When the (110) facet of SiO2 (silicon dioxide) (space group Cc, monoclinic) (terminated by O over SiO, from the bulk band edges) is calculated with r2SCAN, the ionization potential is 11.05 eV. In the lab, SiO2 (amorphous) shows an ionisation energy of 9.4 eV.
We ran r2SCAN with HSE06 band edges on a V_F center in BaZn(BO3)F (space group P-6, hexagonal) and found that its ZPL energy for hole capture by the -1 charge state is 3.59 eV, its Franck-Condon shift d_FC for capture of a hole by a center of charge -1 is 1.53 eV, its average vibrational quantum for hole capture by a center of charge -1 is 49 meV, its crossing-point barrier for nonradiative multiphonon hole capture by the center in charge state -1 is 0.69 eV, its emission maximum assuming radiative hole capture by a center of charge -1 is 2.06 eV and its emission linewidth at 300 K for hole capture by the -1 charge state is 0.75 eV.
We ran r2SCAN on the (010) facet of CaIrSn2 (space group Cmcm, orthorhombic) (terminated by Ca over 2 Sn) and found that its γ_surf is 0.74 J/m2.
When the (101) facet of ZrV2Ga4 (space group I4/mmm, tetragonal) (terminated by 2 Ga over V) is calculated with r2SCAN, the γ_surf is 1.55 J/m2.
We ran r2SCAN+rVV10 on the (101) surface of ZrS3 (space group P21/m) (ending in S over ZrS, S and S) and found that its half the trace of the surface stress tensor (tensile positive) is 0.3 N/m.
We ran r2SCAN on a neutral V_Cu center in BaCu8P4 (space group I4/m, tetragonal) (site 8h at 0.01 0.37 0, Cu-rich) and found that its defect formation enthalpy ΔH_f is 0.56 eV.
We ran r2SCAN with HSE06 band edges on a Pt_Mg center in Mg2Pt3O8 (space group C2/m, monoclinic) and found that its zero-phonon transition energy for electron capture by the q = +1 defect is 1.74 eV, its d_FC (electron capture, initial charge state +1) is 0.34 eV, its average phonon energy for electron capture in charge state +1 is 44 meV, its lower bound on the Huang–Rhys factor S for electron capture in charge state +1 is 7.8, its classical energy barrier to non-radiative electron capture by the defect in charge state +1 is 1.41 eV and its PL peak position for radiative electron capture by the +1 charge state is 1.39 eV.
We ran HSE06 on the (010) facet of BaSr2O3 (space group Immm, orthorhombic) (terminated by BaSr2O3 over BaSr2O3, from the bulk band edges) and found that its CBM depth below vacuum is 0.21 eV.